Computed values

Cd<sub>3</sub>Hf<sub>2</sub>O<sub>7</sub> [#36] / HSE06 / computed smallest direct gap 3.47 eV / computed band gap in the presence of spin-orbit coupling 3.47 eV / crystallographic density D<sub>x</sub> 8.62 g/cm3 / energy relative to the most stable decomposition products 18 meV atom⁻¹
RbLaO<sub>2</sub> [#166] / r2SCAN+U / enthalpy of formation -2.90 eV atom⁻¹
strontium nitride iodide [#166] / AFQMC on cohesion (with the RPA's size correction) / E<sub>coh</sub> (AFQMC) 3.68 eV atom⁻¹ / relative correlation contribution to the cohesive energy 45 %
TmAu4 [I4/m] / PBE (remark: 4f moments left out) / net spin moment 0.00 Bohr magnetons per atom
ZrICl<sub>2</sub> [#59] / r2SCAN+rVV10 / enthalpy of formation -1.76 eV atom⁻¹
KMn<sub>2</sub>P<sub>2</sub> [#62] / r²SCAN / mean atomic volume 20.5 Å³ per atom
Na(HF)<sub>2</sub>F·H<sub>2</sub>O [#20], orbitals: F H Na O / r2SCAN+rVV10 / computed monolayer E<sub>g</sub>,dir − E<sub>g</sub> 0.02 eV / monolayer ionization potential 8.30 eV / vacuum-level shift from one side of a freestanding layer to the other 0.00 eV / computed bandgap difference ΔE<sub>g</sub> (isolated layer minus bulk crystal) 0.59 eV / net magnetic moment per unit area of a freestanding monolayer 0 μB per nm²
cobalt(IV) fluoride [#64] / r2SCAN+U / max. atomic moment 3.28 μ_B / spontaneous magnetization 0.94 T